According to MACE-MPA-0 (machine-learned potential), AuSr2O2Br [No. 166] has a heat of formation of -2.12 eV/atom.
At the r²SCAN level, TlMgSbCl6 [No. 149] shows a heat of formation of -1.43 eV/atom.
At the r²SCAN level, GaZr4Si [No. 97] shows a heat of formation of -0.69 eV/atom.
According to BLYP, Zn4AgAu3 [No. 166] (remark: doubtful: it includes the strain energy of another functional's geometry) has a heat of formation of -0.07 eV/atom.
At the MS-PBEl level, RhRuMoSi [No. 139] shows a heat of formation of -0.48 eV/atom.
At the PBEsol level, InAl2As2Sb [Cm] shows a heat of formation of -0.22 eV/atom.
According to PET-OMat-S (machine-learned potential), Cu2Mg2Ba [No. 139] has a heat of formation of -0.06 eV/atom.
At the HSE06 level, NbB4 [No. 194] (remark: doubtful: it includes the strain energy of another functional's geometry) shows a heat of formation of -0.25 eV/atom.
According to LDA, ordered Mg0.5Cd0.5O [No. 122] has a heat of formation of -2.04 eV/atom.
According to TM, TiNaK2OF5 [No. 107] (remark: doubtful: the cell isn't fully relaxed) has a heat of formation of -3.13 eV/atom.
According to LDA, NbTaLi2O6 [No. 1] (remark: doubtful: it includes the strain energy of another functional's geometry) has a heat of formation of -2.91 eV/atom.
According to r²SCAN, AuAlSeS [P-1] has a heat of formation of -0.71 eV/atom.